DFT results

MgCdHgTe3 (Imm2); DFT (LDA); effective mass of electrons 0.06 m₀
Sc3In3AlGaN8 (Cm); DFT (PBE); effective mass of electrons 0.38 m₀
monoclinic Ge4NF4Cl (Cm); DFT (LDA); effective mass of electrons 0.76 m₀
tetragonal Y5Sc3In4N12 (I-4m2); DFT (r2SCAN); effective mass of electrons 0.30 m₀
triclinic SbI3F8 (P-1); DFT (LDA); effective mass of electrons 1.93 m₀
monoclinic BiSbSeTe2 (P21/m), sheet, 2-layer stack; PBE+D3; effective mass of electrons 0.09 m₀
SnGeSi4 (Imm2); DFT (r2SCAN); effective mass of electrons 0.28 m₀
monoclinic BiPTa2O4S4 (Cm); PBE+D3(BJ) (remark: doubtful); effective mass of electrons 1.17 m₀
monoclinic Cd2HgZn2Se3S2 (Cm); DFT (PBE); effective mass of electrons 0.06 m₀
orthorhombic TiSi3O8 (Immm); DFT (PBEsol); effective mass of electrons 1.47 m₀
PAsO4 (Pnma), sheet, 1 layer; GLLB-SC (remark: doubtful); effective mass of electrons 2.10 m₀
monoclinic CdMgZn2O4 (Pm); DFT (r2SCAN); effective mass of electrons 0.22 m₀
hexagonal ordered In0.5Ga0.5S (P63mc), sheet, 1-layer slab; r²SCAN+D4; effective mass of electrons 0.23 m₀
orthorhombic ordered In0.6Al0.4P (Imm2); DFT (PBE); effective mass of electrons 0.11 m₀
hexagonal MoSSe (P63mc); PBE+D3(BJ); effective mass of electrons 0.54 m₀
monoclinic zinc metastannate (C2/m); DFT (PBEsol); effective mass of electrons 0.17 m₀
monoclinic ordered SnS1.4Se0.6 (Cm); PBE+D3(BJ) (remark: doubtful); effective mass of electrons 0.45 m₀
β-lead(II) oxide (Pbcm), sheet, 1-layer slab; PBE+D3(BJ); effective mass of electrons 0.41 m₀
monoclinic Sn2Pt2S7Se (Cm); DFT (PBEsol); effective mass of electrons 0.51 m₀
Na6B2Se5S (P1); DFT (PBEsol); effective mass of electrons 1.30 m₀
orthorhombic ordered Sn0.25Si0.75O2 (Immm); mBJ; effective mass of electrons 0.39 m₀
orthorhombic KLaSi2O6 (Pmn21); PBE+D3(BJ); effective mass of electrons 0.56 m₀
monoclinic ordered SnS1.5Se0.5 (Cm), sheet, 2-layer stack; PBE+D3(BJ) (remark: doubtful); effective mass of electrons 0.38 m₀
monoclinic In6AlGaN8 (Cm); DFT (PBE); effective mass of electrons 0.13 m₀